DFT results

compound, case, theory, remark, result
(101) surface of α-cristobalite SiO2 with a single-silanol density of 4.9 nm⁻², "C atom (in C4H10AlO3; bonded to 2 H, O and C) of the adsorbed product of the step O-AlEt2* + O3 → O-AlEt(CH2CH2-OOOH)* (earlier: AlEt3 monomer binds at O-H and loses Et as C2H6), adsorbate coverage of 0.61 per nm²", r2SCAN+rVV10, the product may have lower forms, shortest C–H bond length 1.09 angstrom; longest C–H bond length 1.10 angstrom; interatomic distance between bonded C and O atoms 1.45 angstrom; d(C–C) 1.51 angstrom; vertical distance above the highest heavy atom of the adsorbate-free surface 1.6 angstrom
clean β-Si3N4(0001) surface, "C atom (bonded to 3 H and N; C-N 1.49 Å) of intact adsorbed Hf(NEtMe)4, adsorbate coverage of 0.67 per nm²", r2SCAN+rVV10, "the surface is metastable, as it has a lower form; partly dissociated, with a bond stretched by over 18%", shortest C–H bond length 1.08 angstrom; longest C–H bond length 1.09 angstrom; vertical distance above the highest heavy atom of the adsorbate-free surface 1.7 angstrom